Calculated properties

Within PBEsol, La3 Nb1 O7 (space group #63) (uniaxially strained by +2.4% along [010], zero transverse strain) is found to have an energy relative to the unstrained cell of 3.970 meV/atom and a uniaxial stress, positive in tension of 3.917 GPa. CsCl-type HfRu (ε_[111] = +1.5%, uniaxial) was studied in LAK, where its density of states within about 0.2 eV of the Fermi level equals 0.150 states/eV per atom, its mean Fermi velocity equals 7.532 10⁵ m/s, its energy relative to the unstrained cell equals 2.695 meV/atom and its uniaxial stress, positive in tension equals 3.359 GPa. Ca2 Cd1 Se4 Zn1 (space group #121) was studied in HSE06, where its theoretical smallest direct gap equals 2.664 eV. Within PBE0, Cu1 In3 P2 Te2 (space group #115) is found to have a theoretical band gap of 1.23 eV. Within WC, Cd6 S5 Te1 (space group #146) is found to have a mean electron mass of 0.11 m_e. Within LMBJ, zinc tin phosphide (space group #39) is found to have a theoretical smallest direct gap of 1.129 eV. In experiments on ZnSnP2 (chalcopyrite, I-42d), the band gap is 1.45 eV. Within HSE06, LaCoAl6 (space group P4/mmm) (on the lattice of LaCoGa6) is found to have an elastic constant C33 of 201.4 GPa, an elastic constant C44 of 52.61 GPa, a Poisson's ratio (Hill average) of 0.253, a longitudinal speed of sound in a polycrystal of 6.610 km/s, a transverse speed of sound in a polycrystal of 3.800 km/s and an elastic Debye temperature of 479.4 K. Within r2SCAN, Lu1 Se4 Ta1 (space group #13) is found to have an onset of strong absorption (10 per μm) of 1.481 eV, a reflectance at 589 nm of 39.11 %, a refractive index at 589 nm of 3.669, an extinction coefficient at 589 nm of 1.518, a refractive index at 193 nm of 1.807 and an extinction coefficient at 193 nm of 1.930. Within HISS, C17 Fe5 O16 Pt1 (space group #2) is found to have a theoretical band gap of 2.79 eV. Within PBEsol, Al1 Co1 Cu1 Ru1 (space group #99) (remark: without LO-TO splitting) is found to have a top optical phonon of 322 cm-1. C10H10Br2CdN6O2 (space group P-1) was studied in vdW-DF2 (remark: doubtful), where its hole mass (harmonic mean over directions) equals 1.211 m_e. Within r2SCAN+D3(BJ), Mo2 Re1 S4 Se2 (space group #8) ((001)-plane biaxial strain: -0.75%) (remark: doubtful: the average over energy may be far from the value at the Fermi level itself, and can even change the other way) is found to have a density of states within about 0.2 eV of the Fermi level of 0.546 states/eV per atom.